We ran harmonic transition-state theory on optB88-vdW//rev-vdW-DF2 on the elementary step CNH* + * → CN* + H* on Ni(111) (remark: the same calculation in rev-vdW-DF2 missed its lab check on barriers) and found that its log10 of the forward rate constant in s⁻¹ at 200 °C is 2.7, its log10 of the forward rate constant in s⁻¹ at 300 °C is 4.4, its log10 of the forward rate constant in s⁻¹ at 400 °C is 5.7 and its log10 of the reverse reaction rate per site in s⁻¹ at unit coverages and 300 °C is 5.2.

When the reaction Ru(EtCp)2 → C14H17Ru* + H* (by C-H scission; Ru(EtCp)2 = bis(ethylcyclopentadienyl)ruthenium) at a full inhibitor layer of aniline (bound by aniline → C6H6N* + ½ H2; 1.9 per nm²) on bare Ru(0001) (1.57 nm² cell) is calculated with rev-vdW-DF2//r²SCAN+rVV10 (remark: not checked against measurements), the transition-state energy referenced to the reactants at infinite separation is -0.44 eV, the activation barrier relative to the adsorbed state is 0.42 eV, the ΔE‡ shift of the TS level by the inhibitor (inhibited − uninhibited, best site on each) is 1.39 eV and the reaction energy from the separated reactants to the adsorbed products is -1.19 eV.

We ran r²SCAN+rVV10 on SiH2I2 adsorbed on bare TiN(100) (1.16 nm² cell) and found that its shortest Si–Ti distance between the molecule and the surface (Si in the molecule, Ti in the surface) is 2.66 angstrom, its shortest I–Ti distance between the molecule and the surface (I in the molecule, Ti in the surface) is 2.85 angstrom, its adsorption-induced elongation of the molecule's longest-stretched Si-I bond is 20 % and its sum of the Bader net atomic charges over the adsorbed molecule is -1.15 e.

When H2O adsorbed on a full inhibitor layer of butanethiol (bound by BuSH + OH* → C4H9S* + H2O; 3.3 per nm²) on amorphous HfO2 with 6.7 OH per nm² (1.19 nm² cell) is calculated with transition-state theory on r²SCAN+rVV10 (remark: this method missed its lab check on layers' densities and losses; one patch of a glass that a learned potential made), the activation energy of non-dissociative desorption at 250 °C (Arrhenius) is 0.60 eV, the log10 of the prefactor of molecular desorption in s⁻¹ at 250 °C is 16.1, the log10 of the molecular desorption rate constant in s⁻¹ at 150 °C is 9.0, the log10 of the molecular desorption rate constant in s⁻¹ at 250 °C is 10.4, the log10 of the molecular desorption rate constant in s⁻¹ at 350 °C is 11.3 and the log10 of the molecular desorption rate constant in s⁻¹ at 450 °C is 12.0.

When perovskite CaTiO₃:Hf (7 Hf_Ti per 8 f.u.) (P1̄, one SQS, σij = 0) is calculated with r²SCAN+rVV10 (remark: not checked against measurements), the maximum displacement d_max of O from its ideal site is 0.65 angstrom.

When Ir(111) with one Ir atom 4.4 Å below the surface replaced by S is calculated with RPBE on rescaled rev-vdW-DF2 geometries (remark: the same calculation in rev-vdW-DF2 missed its lab check on pure metals), the substitution energy of S for Ir (S referenced to gas-phase H₂S minus H₂, Ir to solid Ir) is 2.84 eV.

We ran r²SCAN-D4//ωB97X-D3(BJ) on the gas-phase DEA channel S(OH)₂ + e⁻ → S(OH) + OH⁻ (remark: not checked against measurements) and found that its thermochemical threshold Eth(0 K) is 1.42 eV.

We ran PBEsol on r²SCAN+rVV10 geometries on a free-standing (100) film of 8 cation layers cut from cubic (Fm-3m) ZrO2 (bare, held to its symmetry) (remark: not checked against measurements) and found that its bulk energy difference ΔE, parent phase minus monoclinic (P21/c) phase is 143.3 meV per cation.

We ran ωB97X-D3(BJ) on the product complex of the gas-phase ligand exchange GaF3 + BCl3 → GaClF2 + BCl2F (singlet) and found that its entropy relative to the separated reactants at 298 K and 1 bar is -127.8 J/(mol K), its Ga···Cl separation in the additional bonding contact between the reactants is 2.57 angstrom, its Mayer bond order of the additional Ga–Cl bond between the two reactants is 0.27 and its net Hirshfeld charge on the first reactant moiety is -0.17 e.

We ran optB88-vdW//rev-vdW-DF2 on the elementary step CH₃CH₂CH₃* + * → CH₃CH₂CH₂* + H* on Mo(321) (remark: the same calculation in rev-vdW-DF2 missed its lab check) and found that its ETS − EIS, with the adsorbed reactant as initial state is 0.60 eV and its ETS − E(gas-phase reactant) is 0.06 eV.

We ran ωB97M-V//ωB97X-D3(BJ) on the gas-phase dissociative electron attachment e⁻ + AlMe2Br → AlMe2 + Br⁻ (remark: not checked against measurements) and found that its thermochemical threshold Eth(0 K) is 1.36 eV.

When yttrium-doped Hf₀.₅Zr₀.₅O₂, monoclinic P21/c polymorph, 12.5% cation-site substitution, 3.12% of O sites vacant as compensation (lattice-matched to the polar phase's (111) plane under +2% biaxial strain, own minimum-energy orientation, cation disorder from a single Hf₁₄Zr₁₄Y₄O₆₂ SQS) is calculated with LDA (remark: not checked against measurements), the orientationally averaged static dielectric constant, clamped cell is 19.1, the zero-frequency out-of-plane permittivity, strain-clamped, with long axis roughly 55° and twofold axis roughly 55° from the film normal and the normal in the obtuse monoclinic angle is 19.3, the average high-frequency dielectric constant ε∞ is 5.12, the smallest principal value of εr^S (static) is 16.9, the intermediate principal clamped static permittivity ε^S is 19.6 and the maximum principal static dielectric constant, strain-clamped is 20.7.

When a surface Al atom (bonded to 5 O; 1.3 Å below the adsorbate-free surface's top heavy atom) beside the adsorbed product of the step OH* + MeSO3H → O3SMe* + H2O on hydroxylated α-Al₂O₃(0001) (15.3 bridging OH/nm²) (surface coverage 0.73 nm⁻²) is calculated with PBEsol ΔSCF on r²SCAN+rVV10 geometries (remark: its lab check passed, but had no case like this; the product may have lower forms), the Al 2p3/2 relative binding energy (substrate line set to zero) is 0.53 eV.

We ran a collision-limit estimate on r²SCAN-D4//PBE0-D3(BJ) on the gas-phase reaction GaH2Me → GaH2 + Me (remark: not checked against measurements) and found that its upper limit of log10 k∞ (k∞ in s⁻¹) at 200 °C is -14.5, its upper limit of log10 k∞ (k∞ in s⁻¹) at 300 °C is -8.9 and its upper limit of log10 k∞ (k∞ in s⁻¹) at 400 °C is -4.9.

We ran r²SCAN-D4//ωB97X-D3(BJ) on the dissociation of an isolated CH₂Cl₂ molecule into CH₂Cl and Cl⁻ upon capture of a free electron (remark: not checked against measurements) and found that its thermochemical threshold Eth(0 K) is -0.39 eV.

We ran r2SCAN on a Mg_{B}-Hᵢ pair in hexagonal boron nitride (at the measured lattice, charge 0, Cs symmetry, local vibrational mode: the only one, mainly a stretch of N-H) and found that its fraction of the mode's kinetic energy localized on the defect's H atom is 0.93, its modal KE fraction (N neighbour, 1.02 Å from defect H) is 0.07 and its tilt of the defect H atom's oscillation direction away from the c-axis is 64 °.